Q: What does HSE06 give for ScYCSe [P6₃mc] (remark: without LO-TO splitting)?
A: The maximum zone-center phonon frequency (no LO-TO splitting) is 577 cm-1.

Q: What does r2SCAN give for Cu₂MgGeTe₄ [I4̄2m] (ε_biax = +4.5% in the (001) plane) (remark: without LO-TO splitting)?
A: The maximum zone-center phonon frequency (no LO-TO splitting) is 233 cm-1.

Q: What does HSE06 give for NbHf₂C₂ [R3̄m] (remark: without LO-TO splitting)?
A: The maximum zone-center phonon frequency (no LO-TO splitting) is 638 cm-1.

Task: estimate the EAM (force field) result for PtMo₂W [P4/mmm] (remark: without LO-TO splitting).
Answer: maximum zone-center phonon frequency (no LO-TO splitting) 188 cm-1

Q: What does r2SCAN give for B₄PAs₂Sb [R3m] (remark: without LO-TO splitting)?
A: The maximum zone-center phonon frequency (no LO-TO splitting) is 781 cm-1.

Task: estimate the PET-OMAD-S (machine-learned potential) result for TaNbAsBi [Pc] (remark: without LO-TO splitting).
Answer: maximum zone-center phonon frequency (no LO-TO splitting) 264 cm-1

Q: What does r2SCAN give for MoW₂GeC₄ [P3m1] (constrained to the W₂MoSiC₄ lattice) (remark: without LO-TO splitting)?
A: The maximum zone-center phonon frequency (no LO-TO splitting) is 759 cm-1.

Task: estimate the PET-OMAD-S (machine-learned potential) result for Al2GaB2P5 [Cm] (+4.5% uniaxial strain along [010], other dimensions held) (remark: without LO-TO splitting).
Answer: maximum zone-center phonon frequency (no LO-TO splitting) 674 cm-1